[DFT (r2SCAN)] Cs3RbNi2Bi4 (Amm2): energy of mixing from Cs2NiBi2 and Rb2NiBi2 in the Cmcm structure = -4.294 meV/atom